Computed values

Calculations on Ru at the Σ19 (116)[1-10] symmetric tilt grain boundary in bcc Mo (substituting for Mo, 1.63 solute atoms per nm²) with r2SCAN meta-GGA yield a shortest Ru–Mo interatomic distance of 2.52 Å, a Ru solute Bader net charge of -1.04 e and a grain boundary expansion relative to the clean boundary, measured along the boundary normal of -0.06 Å.